{"compound": "Cs2 O3 Ti1", "space_group": "Cmcm", "method": "r2SCAN+U", "density [g/cm³]": 4.27}
{"compound": "CoAl3O6", "space_group": "R32", "method": "r2SCAN, quasi-harmonic to first order", "mean linear thermal expansion at 300 K by r2SCAN [10⁻⁶/K]": 5.2, "mean linear thermal expansion from 300 to 1000 K by r2SCAN [10⁻⁶/K]": 7.2, "mean Grüneisen parameter at 300 K by r2SCAN": 1.27, "thermal pressure coefficient at 300 K by r2SCAN [MPa/K]": 3.95}
{"compound": "B2 O6 Si1 Sr1", "space_group": "P2_12_12_1", "method": "r2SCAN", "formation energy [eV/atom]": -2.92}
{"compound": "Cu2VS2", "space_group": "P1", "method": "r2SCAN+rVV10", "volume [Å³/atom]": 15.3}
{"compound": "Be2CON2", "space_group": "P63cm", "method": "r2SCAN+rVV10", "formation energy [eV/atom]": -1.42}
{"compound": "Co2 Rh1 Si1", "space_group": "P-3m1", "method": "r2SCAN", "computed band gap [eV]": 0.00}
{"compound": "Al3 Lu1 O6", "space_group": "P2_1/c", "method": "r2SCAN", "net magnetic moment [μB/atom]": 0.00}
{"compound": "Mg1 O4 Pt3 (201)", "space_group": "Cmmm", "method": "r2SCAN", "work function [eV]": 5.05}